First-principles data

compound  system  theory  remark  result
a-SiO₂ with 4.1 OH/nm²  reaction O-H* + O-SiH2(NHtBu)* → (O)2SiH2* + tBuNH2 (later ligand exchange; following O-H* + SiH2(NHtBu)2 → O-SiH2(NHtBu)* + tBuNH2; the grafted Si is bonded to one O of the surface), 1.45 nm² supercell  r²SCAN+rVV10  this method missed its lab check on barriers; may be largely strain; one patch of a glass that a learned potential made  activation barrier (from the start of the path) 0.49 eV; reverse barrier (from the adsorbed products) 0.41 eV; overall barrier (largest rise from any state to a later one, desorption included) 0.84 eV
Si(111), with one H on each top Si atom  etch step (*Si)3SiH + I(g) → (*Si)3Si• + HI(g) (I• taking H), 1.15 nm² cell  rev-vdW-DF2//r²SCAN+rVV10  r2SCAN+rVV10 missed its lab check on barriers; semilocal DFT tends to lower or remove radicals' barriers; the saddle may be that of another motion  activation barrier (from the adsorbed state) 0.43 eV; overall barrier (largest rise from any state to a later one, desorption included) 0.63 eV
bare Ru(0001)  reaction PhPO3H2 → C6H6O3P* + H* (by O-H scission; PhPO3H2 = phenylphosphonic acid), 1.01 nm² cell  optB88-vdW//r²SCAN+rVV10  r2SCAN+rVV10 missed its lab check on barriers  activation barrier (from the adsorbed state) 0.29 eV; transition-state energy (relative to the separated reactants) -2.75 eV
clean β2(2×4) reconstruction of GaAs(001)  reaction PH3(g) → PH2* + H* (dissociative adsorption) at the two atoms of one dimer (bare As and bare As), top-layer dimer, 2.55 nm² cell  ωB97M-V//r²SCAN+rVV10  r2SCAN+rVV10 missed its lab check on barriers  activation barrier (from the adsorbed state) 1.82 eV; transition-state energy (relative to the separated reactants) 1.06 eV; reverse barrier (from an intermediate) 1.49 eV
hydroxylated α-Al2O3(0001), with 15.3 bridging OH per nm²  reaction O-H* + SiH2Cl2 → O-SiH2Cl* + HCl (first ligand exchange), 1.37 nm² cell  rev-vdW-DF2//r²SCAN+rVV10  r2SCAN+rVV10 missed its lab check on barriers  activation barrier (from the adsorbed state) 0.31 eV; transition-state energy (relative to the separated reactants) -0.20 eV; reverse barrier (from the adsorbed state) 0.29 eV; overall barrier (largest rise from any state to a later one, desorption included) 0.62 eV
β-Si3N4(0001) with 6.0 NH2 and 6.0 NH per nm²  etch step (*N)2(*NH)SiF + HF(g) → (*N)(*NH)SiF2 + *NH (HF breaking the Si-N back bond (to *N), with a neighbouring group of the surface as the proton's relay), 1.50 nm² cell  r²SCAN+rVV10  this method missed its lab check on barriers  activation barrier (from the adsorbed state) 2.19 eV; transition-state energy (relative to the separated reactants) 1.37 eV; reverse barrier 1.36 eV
clean Mo(110)  reaction WF5* → WF4* + F* (further dissociation; following WF6 → WF5* + F*; the grafted W is bonded to four Mo of the surface), 1.12 nm² supercell  RPBE//r²SCAN+rVV10  not checked against measurements  activation barrier 0.22 eV; reverse barrier 0.83 eV
bare W(110)  reaction Mo(NtBu)2(NMe2)2 → Mo(NtBu)2(NMe2)* + NMe2* (Mo(NtBu)2(NMe2)2 = bis(tert-butylimido)bis(dimethylamido)molybdenum), 1.48 nm² cell  optB88-vdW//r²SCAN+rVV10  r2SCAN+rVV10 missed its lab check on barriers; a higher saddle may lie on the way; the saddle may be that of another motion  activation barrier (from the adsorbed state) 0.00 eV; transition-state energy (relative to the separated reactants) -4.79 eV
InN(101̄0) clean surface  reaction SiH4(g) → SiH3* + H* (dissociative adsorption; SiH3 goes to the N atom and H to the In atom) at two bonded surface atoms (bare In and bare N), 1.61 nm² supercell  rev-vdW-DF2//r²SCAN+rVV10  r2SCAN+rVV10 missed its lab check on barriers  activation barrier (from the adsorbed state) 0.23 eV; transition-state energy (relative to the separated reactants) -0.14 eV; reverse barrier 2.18 eV; overall barrier (largest rise from any state to a later one) 0.23 eV
bare Si0.5Ge0.5(100), with buckled dimers (p(2×2))  reaction GeH4 → GeH3* + H*, 1.22 nm² cell  HSE06-D3(BJ)//r²SCAN+rVV10  r2SCAN+rVV10 missed its lab check on barriers; a lower path may exist; one random arrangement of the alloy  activation barrier (from the adsorbed state) 0.54 eV; transition-state energy (relative to the separated reactants) -0.07 eV
bare Pt(111)  reaction MoCl5 → MoCl4* + Cl* at a full inhibitor layer of acetic acid (bound by AcOH → C2H3O2* + ½ H2; 7.2 per nm²), less one molecule per cell,, 1.67 nm² cell  optB88-vdW//r²SCAN+rVV10  not checked against measurements; the adsorbed precursor is ionized, so this holds only at about one per cell; the inhibitors move aside, over an unknown barrier  activation barrier (from the adsorbed state) 1.68 eV
a-InGaZnO₄ surface, no adsorbates  etch step *In + *OH + HF(g) → *In-F + H2O(g) (HF turning OH into H2O, with its F going to In; once the site has reacted with 1 HF), 1.16 nm² supercell  r²SCAN+rVV10  not checked against measurements; one patch of a glass that a learned potential made  activation barrier (from the adsorbed state) 0.24 eV; transition-state energy (relative to the separated reactants) -0.26 eV; reverse barrier (from the adsorbed products) 0.15 eV; overall barrier (largest rise from any state to a later one, desorption included) 0.45 eV
bare Cu(111)  reaction Hf(MeCp)2Me(OMe) → C14H19HfO* + H* (by C-H scission; Hf(MeCp)2Me(OMe) = methoxo(methyl)bis(methylcyclopentadienyl)hafnium), 1.48 nm² cell  r²SCAN+rVV10  this method missed its lab check on barriers  activation barrier (from the adsorbed state) 1.13 eV; transition-state energy (relative to the separated reactants) -0.05 eV
bare (100) face of TiN  reaction MoCl5 → MoCl4* + Cl* at a full inhibitor layer of acetic acid (bound by AcOH → C2H3O2* + ½ H2; 5.6 per nm²), surface cell area 1.78 nm²  optB88-vdW//r²SCAN+rVV10  not checked against measurements; from a constrained structure, not a true saddle; the adsorbed precursor is ionized, so this holds only at about one per cell  activation barrier (from the adsorbed state) 2.36 eV
bare monoclinic HfO2(001)  etch step CF4(g) → CF3 (on 1 Hf and 1 O) + F (on 2 Hf) (CF4 breaking its C-F bond), 1.06 nm² cell  HSE06-D3(BJ)//r²SCAN+rVV10  not checked against measurements; the surface is metastable, as it has a lower form  activation barrier (from the adsorbed state) 1.85 eV; transition-state energy (relative to the separated reactants) 1.61 eV; reverse barrier 4.42 eV; overall barrier (largest rise from any state to a later one) 1.85 eV
clean Co(0001)  reaction Ru(EtCp)(NC4H4) → C11H12NRu* + H* (by C-H scission; Ru(EtCp)(NC4H4) = (ethylcyclopentadienyl)(pyrrolyl)ruthenium), surface cell area 0.84 nm²  RPBE//r²SCAN+rVV10  r2SCAN+rVV10 missed its lab check on barriers; a higher saddle may lie on the way; crowded by its periodic images; the adsorbed molecule has a nearly broken bond  activation barrier (from the adsorbed state) 1.42 eV
hydrogenated amorphous silicon carbonitride (SiCN:H) with 39% H (modelled as Si36N22C28H54)  reaction Si-H + H2O → Si-OH + H2 of one molecule with one Si-H bond, at the bond with the lowest transition state found  r²SCAN+rVV10  barely checked against measurements; the glass is a bond-switching model; probably about 0.2 eV too low, to judge by coupled cluster on molecules  activation barrier (from the molecule's lowest state beside the bond) 1.51 eV
otherwise H-covered 4H-SiC(11-20)  reaction SiF4(g) → SiF3* + F* (dissociative adsorption; SiF3 goes to the C atom and F to the Si atom) at two bonded surface atoms (bare Si and bare C), 1.07 nm² cell  HSE06-D3(BJ)//r²SCAN+rVV10  r2SCAN+rVV10 missed its lab check on barriers  activation barrier (from the adsorbed state) 0.14 eV; transition-state energy (relative to the separated reactants) -0.25 eV; reverse barrier 2.61 eV; overall barrier (largest rise from any state to a later one) 0.14 eV
organosilicate glass (SiCOH) with one methyl group to each Si (modelled as Si22C22O33H66)  reaction Si-CH3 + NH3 → Si-NH2 + CH4 of one molecule with one Si-CH3 bond, mean over 2 typical bonds  rev-vdW-DF2 on r²SCAN+rVV10 geometries  barely checked against measurements; the glass is a bond-switching model; probably about 0.2 eV too low, to judge by coupled cluster on molecules; the molecule may have easier ways to react; at some sites it includes the molecule's move from another atom, where it may react more easily  activation barrier (from the molecule's lowest state beside the bond) 1.95 eV